BaSrSn (Pnma) was studied in r²SCAN+rVV10, where its calculated band gap equals 0.28 eV.
HN5Zr4 (Cm, no. 8) was studied in GGA-PBEsol, where its volume equals 11.7 Å³/atom.
Within r²SCAN+rVV10, against HSE06's band edges, selenium-site arsenic in Cd2MgSSe2 (Cmc2_1, no. 36) is found to have a defect's deepest level, from the nearer band edge of 1.02 eV, a defect's donor level, below the conduction-band bottom of 1.88 eV, a defect's acceptor level, above the valence-band top of 1.02 eV, a defect's classical barrier to capture of 1.02 eV and a peak energy of the acceptor's emission of 1.13 eV.
Within r²SCAN, the (101) face of CaO12Pb2SnTlV3 (P-1, no. 2) is found to have a surface energy of 0.36 J/m2.
Within HSE06, Al2As2TeZn (Cc, no. 9) is found to have a complexity factor of the holes in HSE06 of 1.3, a hole mass in HSE06, in the lightest direction of 0.35 mₑ, a hole mass in HSE06, in the heaviest direction of 0.68 mₑ, a least vertical distance from the holes' band to the next, near its edge, in HSE06 of 0.03 eV, an assured complexity factor of the holes in HSE06 of 1.3 and an assured density-of-states mass of the holes in HSE06 of 0.60 mₑ.
CsTbS2 (R-3m) was studied in r²SCAN+rVV10, where its density equals 5.13 g/cm³ and its energy above competing phases equals -154 meV/atom.
Within r²SCAN, Ba2GeSi3 (Pnma) is found to have a bulk modulus of 33 GPa.
A neutral barium vacancy in B5Ba10CuN12 (C2/m, no. 12) (Ba-rich) was studied in r²SCAN, where its defect formation energy equals 1.62 eV.
Within the study of adsorption in HSE06+D4 (starting from r²SCAN's structures), the (331) surface of IrPd6Au2Zn9 (Cmmm) is found to have an adsorption energy of H by HSE06+D4 of -0.96 eV, an adsorption energy of S by HSE06+D4 of -1.50 eV and an adsorption energy of H less that of S by HSE06+D4 of 0.54 eV.
Within r²SCAN, PdTe8Ti4 (P-3m1, no. 164) (remark: the magnetic order is undecided) is found to have a lead of parallel spins over the best other order of -4 meV per magnetic atom.
Within HSE06, calcite-type aluminum orthoborate (R-3c, no. 167) is found to have a calculated band gap of 7.97 eV.
MgO6Zn5 (Pmn2_1, no. 31) was studied in HSE06, where its energy of formation equals -1.72 eV/atom.